HSE06 + SOC predicts that electrons in Sr2ZnSbP (P21/m) has a Seebeck coefficient at 300 K (doping 1e+18 per cm³) of -557 μV/K, a Seebeck coefficient at 300 K (doping 1e+19 per cm³) of -360 μV/K, a Seebeck coefficient at 300 K (doping 1e+20 per cm³) of -174 μV/K and a Seebeck coefficient at 300 K (doping 1e+21 per cm³) of -44 μV/K. HSE06 + SOC predicts that electrons in C4H10CaN2O10 (C2/c) (remark: The electrons are so heavy that they may hop rather than move in bands, which the calculation assumes) has a Seebeck coefficient at 300 K (doping 1e+18 per cm³) of -693 μV/K, a Seebeck coefficient at 300 K (doping 1e+19 per cm³) of -495 μV/K, a Seebeck coefficient at 300 K (doping 1e+20 per cm³) of -297 μV/K and a Seebeck coefficient at 300 K (doping 1e+21 per cm³) of -100 μV/K. HSE06 + SOC predicts that holes in BiCdS2Br (C2/m) has a Seebeck coefficient at 300 K (doping 1e+18 per cm³) of 581 μV/K, a Seebeck coefficient at 300 K (doping 1e+19 per cm³) of 386 μV/K, a Seebeck coefficient at 300 K (doping 1e+20 per cm³) of 221 μV/K and a Seebeck coefficient at 300 K (doping 1e+21 per cm³) of 90 μV/K. HSE06 + SOC predicts that holes in TlBe2F5 (C2/c) has a Seebeck coefficient at 300 K (doping 1e+18 per cm³) of 773 μV/K, a Seebeck coefficient at 300 K (doping 1e+19 per cm³) of 574 μV/K, a Seebeck coefficient at 300 K (doping 1e+20 per cm³) of 376 μV/K and a Seebeck coefficient at 300 K (doping 1e+21 per cm³) of 180 μV/K.